Simulation summary

compound  system  functional  remark  result
InAlP2:C (P-4m2, [C] = 3.4×10²⁰ cm⁻³, 3.12% of In sites)  ordered alloy, periodic array of neutral dopants, at the undoped r2SCAN lattice, site symmetry m, no spin-orbit coupling  r2SCAN  not checked against measurements; another form is close in energy, and other methods may prefer it  calculated ⟨E_IB⟩ − E_V of the lowest majority-spin gap impurity band 0.32 eV; calculated lower band edge of the lowest impurity band in the majority-spin channel inside the gap, above the valence-band top 0.25 eV; calculated upper edge of the lowest majority-spin in-gap impurity band above the VBM 0.35 eV; electron occupancy of the lowest spin-up (majority) impurity band in the gap 100 %; C character of the lowest majority spin in-gap impurity band 30 %; share of the lowest majority-spin impurity band in the gap residing on C's neighboring atoms 30 %
HfS2(P-3m1):Nb_Hf 11.1%, 1.7×10²¹ cm⁻³  bulk layered crystal, periodic array of neutral dopants, at the undoped r2SCAN+rVV10 lattice, no spin-orbit coupling  HSE06 on r²SCAN+rVV10 geometries  not checked against measurements; its carriers are neither clearly free nor bound  calculated ⟨E_IB⟩ − E_V of the lowest majority-spin gap impurity band 1.07 eV; calculated lower band edge of the lowest impurity band in the majority-spin channel inside the gap, above the valence-band top 1.00 eV; calculated upper edge of the lowest majority-spin in-gap impurity band above the VBM 1.20 eV; electron occupancy of the lowest spin-up (majority) impurity band in the gap 76 %; Nb character of the lowest majority spin in-gap impurity band 59 %; share of the lowest majority-spin impurity band in the gap residing on Nb's neighboring atoms 16 %